First-principles data

formula; symmetry; system; method; remark; axial component (A_∥ − A_iso)/2 of the ¹⁹⁵Pt hyperfine tensor [MHz]
Si; -; arsenic–platinum defect pair (As_Si–Pt_Si), charge -1, spin 1, about C3v symmetry, nucleus: Pt with 3 Si at 2.31 Å and 1 As at 2.42 Å, part of the defect and with the most spin; DFT-HSE06; "transition-metal guests' couplings missed their lab check; the ground state is unsure; sensitive to the k-mesh; the orbital term is left out, and may be large"; -143
alpha-quartz SiO2; P3_221; interstitial platinum atom (Pt_i), charge -1, spin 1/2, about C1 symmetry, nucleus: Pt with 1 Si at 2.20 Å and 2 O at 2.34 to 2.35 Å, part of the defect and with the most spin; r2SCAN on HSE06 geometries; "transition-metal guests' couplings missed their lab check; this charge is never the stable one; the orbital term is left out, and may be large; in a test radical the isotropic part was over 25% off the all-electron value"; 74.8
beta-Si3N4; P63/m; Pt on Si's site, charge -3, spin 1/2, about C1 symmetry, nucleus: Pt with 4 N at 2.00 to 2.28 Å and 1 Si at 2.30 Å, part of the defect and with the most spin; DD-PBE0 on HSE06 geometries; "transition-metal guests' couplings missed their lab check; the orbital term is left out, and may be large"; 258
GaN; -; platinum atom occupying a gallium lattice site (Pt_Ga), charge 0, spin 3/2, about C3v symmetry, nucleus: Pt with 4 N at 2.09 to 2.10 Å, part of the defect and with the most spin; PBEsol on HSE06 geometries; "transition-metal guests' couplings missed their lab check; the orbital term is left out, and may be large"; 3.12
ZnO; -; platinum atom occupying a zinc lattice site (Pt_Zn), charge +2, spin 1, about C3v symmetry, nucleus: Pt with 5 O at 2.00 to 2.03 Å, part of the defect and with the most spin; DFT-HSE06; "transition-metal guests' couplings missed their lab check; the ground state is unsure; the orbital term is left out, and may be large"; -277